1. anatase TiO2 co-doped with 4 In and 4 Ta on Ti sites per 8 formula units, energetically most favorable arrangement found, stress-free cell (P2/c): HSE06 on r²SCAN+rVV10 geometries (remark: not checked against measurements) calculated band gap 5.32 eV
2. La-doped polar orthorhombic Hf0.5Zr0.5O2 (Pca2₁) with La on 6.25% of cation sites and charge-compensating vacancies on 1.56% of O sites, Hf15Zr15La2O63 SQS (one configuration), (111) film strained biaxially by +3%, collective polarization reversal, anions crossing the cation planes, Pbcm-mediated: r²SCAN+rVV10 V/N_cation at the transition state 34.78 Å³, calculated band gap (at the transition state) 4.09 eV
3. non-crystalline In–Ga–Zn oxide with [In]:[Ga]:[Zn] = 2:2:1, Ga atom (bonded to 4 O at 1.83 to 1.88 Å) (the lower in coupling of 2 such), no defects, quench #1: r2SCAN (remark: such values missed their lab check; a learned potential made the glass) quadrupole interaction constant C_Q of the ⁷¹Ga nucleus -18.2 MHz, quadrupole asymmetry parameter η 0.61
4. hydroxylated bixbyite-type In2O3(111) (3.4 bridging OH nm⁻²), band of the O-H stretch of weakly hydrogen-bonded OH bonded to three In (the lower in wavenumber of 2 such; one mode per cell) at the reacting site after the step O-H* + HfCl4 → O-HfCl3* + HCl, in-plane cell area of 1.8 nm²: r²SCAN+rVV10 (remark: the product may have lower forms) mean length of the bonds involved in the stretch 0.975 Å, bond-parallel Cartesian force constant k∥ between the two bonded atoms 43.8 eV/Å², H···Cl hydrogen-bond length 2.26 Å
5. the gas-phase dissociative electron attachment e⁻ + NEtMe2 → CH3N(CH2)CH2CH3⁻ + H, parent molecule: ethyldimethylamine: PBE0-D3(BJ)//ωB97X-D3(BJ) (remark: not checked against measurements) Eth (thermochemical, 0 K) 4.18 eV
6. clean tungsten (110) surface, inhibitor layer of pyridine (bound by pyridine → C5H4N* + ½ H2), A = 1.48 nm² per cell: rev-vdW-DF2//r²SCAN+rVV10 (remark: r2SCAN+rVV10 missed its lab check on layers' densities and losses) saturation coverage θ_sat (filled until no sites remain or further molecules gain over 2.0 eV less than the first) 4.7 molecules per nm²
7. clean copper (111) surface, reaction HfCl4 → HfCl3* + Cl* at a full inhibitor layer of pyrrole (bound by pyrrole → C4H4N* + ½ H2; 4.0 per nm²), less one molecule per cell,, A = 1.48 nm² per cell: optB88-vdW//r²SCAN+rVV10 (remark: not checked against measurements; the inhibitors move aside, over an unknown barrier) ΔE_rxn (separated reactants → adsorbed products) -1.36 eV
8. amorphous HfO2 with 6.7 OH per nm², surface Hf atom (bonded to 7 O, and to F of the adsorbate; 3.7 Å below the adsorbate-free surface's top heavy atom) beside intact adsorbed ClF3, coverage 0.84 per nm²: HSE06 ΔSCF on r²SCAN+rVV10 geometries (remark: its lab check passed, but had no case like this; one small patch, and a learned potential made the glass; at best metastable, as a reacted form is lower; less sure for a transition metal in a compound) Hf 4f7/2 BE shift from the substrate signal 0.60 eV
9. gas-phase dissociation BMeCl⁺ → BCl⁺ + CH3: ωB97M-V//ωB97X-D3(BJ) (remark: not checked against measurements) dissociation energy (T = 0 K) 6.11 eV
10. an isolated pair of neutral Be and Cl atoms, lowest electronic state found, relative to the separate atoms: scalar-relativistic LDA (remark: not checked against measurements) pair potential V(r) at r = 1.3 Å 0.511 eV, pair potential V(r) at r = 1.4 Å -2.036 eV, pair potential V(r) at r = 1.5 Å -3.538 eV
11. single HCl molecule on suspended graphene with one H-terminated nanopore (one six-atom ring missing, one H on each of 6 rim atoms), translocation transition state: r²SCAN+rVV10 center-of-mass height h_COM measured from the sheet midplane 0.11 Å, lateral distance of the center of mass from the defect center 0.01 Å, acute angle between the line from the molecule's Cl to its H and the sheet's normal 77 degrees, QTAIM charge of the molecule 0.00 e, shortest distance from the molecule's H to the sheet's H 1.75 Å, minimum distance between Cl of the molecule and H of the sheet 2.10 Å
12. aqueous Si(OSiH3)2(NH2)-NHSiH3 + HF reaction (Si–N cleavage, silicon oxynitride cluster model), with 3 extra explicit water molecules and 1 M etchant, via an associative route other than the lowest route identified: LC-ωPBE-D3(BJ)/SMD//B3LYP-D4 (remark: this method missed its lab check; ωB97M-V's Si-N barriers are far below those from measured etch rates) Δ‡G at 25 °C (greatest increase from the reactants or any preceding local minimum) 64.5 kJ/mol
13. the gas-phase dissociation S(O)H2⁺ → S(O)H + H⁺: ωB97M-V//ωB97X-D3(BJ) (remark: not checked against measurements) dissociation energy (T = 0 K) 5.84 eV
14. isolated Rh⁰–Ag⁰ atom pair, μ < 0 if Ag is δ−, lowest-energy electronic solution found: scalar-relativistic r²SCAN dipole moment function μ(R) at R = 0.8 Å -0.97 D, dipole moment function μ(R) at R = 0.9 Å -1.24 D, dipole moment function μ(R) at R = 1 Å 0.35 D, dipole moment function μ(R) at R = 1.1 Å -0.85 D, dipole moment function μ(R) at R = 1.2 Å -1.22 D, dipole moment function μ(R) at R = 1.3 Å -0.96 D
15. one Au atom on free-standing graphene with a divacancy whose 4 rim atoms each carry one H: HSE06+rVV10 on r²SCAN+rVV10 geometries (remark: the same calculation in r2SCAN+rVV10 missed its lab check) binding energy at the global-minimum site with respect to the free atom, positive if bound 0.70 eV, energy of the transition state for crossing the sheet, with the free atom as zero 1.52 eV, energy relative to an adatom on the pristine sheet at its deepest site -0.39 eV, ΔETS for passing through the sheet (ref. adatom on pristine sheet) 1.83 eV
16. wurtzite ZnO containing 33.3 at.% magnesium relative to total cations, zero stress, one Zn32Mg16O48 SQS supercell, best unconstrained minimum-energy path found for switching 48 f.u.: HSE06 on r²SCAN+rVV10 geometries calculated band gap (at the transition state) 3.37 eV
17. •Si≡SiO2 dangling-bond center close to the interface between SiO2 and (110)-oriented Si0.75Ge0.25 biaxially strained to Si, 1.4 Å into the amorphous SiO2 from interface 1, total charge 0, reaction: Si• + H2O → Si-OH + H: r2SCAN (remark: one path at one site in one model; the released atom ends up bonded, not free; an end point may not be fully relaxed; the path dips below its start; not checked against measurements) energy of reaction (final minus initial state) -0.67 eV
18. gaseous AuMe(NH3)⁺, doublet, cation of: ammine(methyl)gold: ωB97X-D3(BJ) net atomic charge of gold in the Hirshfeld scheme 0.54 e, total Hirshfeld charge of the methyl group 0.12 e, Hirshfeld partial charge of the ammonia ligand 0.34 e, Hirshfeld atomic spin population of gold 0.55, spin population on the CH₃ ligand from Hirshfeld analysis 0.44, spin population on the ammine ligand from Hirshfeld analysis 0.01
19. an isolated pair of neutral N and Sc atoms, lowest electronic state found, head-on collision, by centre-of-mass energy: scalar-relativistic MP2 (remark: not checked against measurements; the basis may hold a barely bound electron too tightly) internuclear separation at closest approach for E = 300 eV 0.544 Å
20. gas-phase electron-impact dissociative ionization e + RuH2(PF3)4 → RuH(PF3)4⁺ + H + 2e: PBE0-D3(BJ)//ωB97X-D3(BJ) (remark: not checked against measurements) Eth (thermochemical, 0 K) 10.36 eV
21. wurtzite ZnO containing 25 at.% magnesium relative to total cations, 0 GPa, Zn36Mg12O48 quasirandom supercell, single configuration: r²SCAN+rVV10 effective number of nearest neighbors of Zn 4.0, average bond length lav of Zn 1.970 Å, effective number of nearest neighbors of Mg 4.0, average bond length lav of Mg 1.960 Å, effective number of nearest neighbors of O 4.0, average bond length lav of O 1.967 Å
22. gas-phase EI fragmentation pathway SiF3 + e⁻ → SiF2 + F⁺ + 2e⁻: ωB97M-V//ωB97X-D3(BJ) (remark: not checked against measurements) Eth (thermochemical, 0 K) 21.70 eV
23. Nb2Se in C2/m, r2SCAN structure, axes b < c < a: r²SCAN + spin-orbit coupling ρ0λ from the directionally averaged conductivity in the constant-mean-free-path approximation 26.7 ×10⁻¹⁶ Ω m²
24. silicon oxycarbide (amorphous, 9 at% C, 0 at% H, model formula Si42C10O64), one H2O molecule, at the transition state in the bottleneck of one simulation cell, centered 2.4 Å from the nearest atom of the unperturbed glass, shortest contact H···O 1.98 Å: r²SCAN+rVV10 (remark: the glass is a bond-switching model; for the intact gas, which may also react with the glass; the gas only turns or shifts at the saddle; the top is approximate, as no saddle converged) Bader charge q_mol of the molecule -0.01 e, longest intramolecular bond length 0.965 Å, max. glass-atom displacement 0.21 Å, deformation energy of the glass 0.10 eV